Calculated properties

formula; space group; theory; result
CsLa2LiTe4; Cmcm, no. 63; r2SCAN+rVV10; "5p-projected electron count per Cs site in the occupied bands 6.0; centroid of the occupied Cs 5p PDOS (E_VBM = 0) -7.77 eV; 5d-projected electron count per La site in the occupied bands 1.8; 4f-projected electron count per La site in the occupied bands 0.2; centroid of the occupied La 4f PDOS (E_VBM = 0) -0.75 eV; 5s-projected electron count per Te site in the occupied bands 1.7"
CaCd2Cs3F9; P-3m1, no. 164; r2SCAN; "valence-band hole effective mass within the ab plane 2.6 m_e; hole effective mass along [001] 3.2 m_e"
CoIr4Si3Y2; P-4m2, no. 115; r2SCAN; "Co-site μ_spin magnitude (incl. SOC) 2.01 μ_B; net spin moment with SOC 2.00 μB per formula unit"
Br2Cl2Re; C2/m, no. 12; r2SCAN+rVV10; average volume per atom 24.6 A^3/atom
HfTi5; P-62m, no. 189; r2SCAN; "5d-projected electron count per Hf site in the occupied bands 3.3; Hf 5d-band center vs. E_F (occupied states) -1.75 eV; 3d-projected electron count per Ti site in the occupied bands 2.9; Ti 3d-band center vs. E_F (occupied states) -1.39 eV"
NbO2 (niobium dioxide); Pbca, no. 61; r2SCAN; net magnetization 0.00 μB/atom
Cs2Fe2K4O5; C2/m, no. 12; r2SCAN+U; "Pugh's ductility index (B/G) 2.75; speed of longitudinal sound waves 3.85 km/s; shear wave velocity 1.90 km/s; average elastic wave velocity v_m 2.14 km/s; Debye temperature 230 K; glass limit of κ_lat 0.56 W m-1 K-1"
C6H12N2O7P2; P-1, no. 2; r2SCAN+rVV10; "11 component of the elastic stiffness tensor in Voigt notation 81.3 GPa; 12 component of the elastic stiffness tensor in Voigt notation 26.8 GPa; 13 component of the elastic stiffness tensor in Voigt notation 9.6 GPa; 22 component of the elastic stiffness tensor in Voigt notation 51.1 GPa; 23 component of the elastic stiffness tensor in Voigt notation 9.8 GPa; 33 component of the elastic stiffness tensor in Voigt notation 51.4 GPa"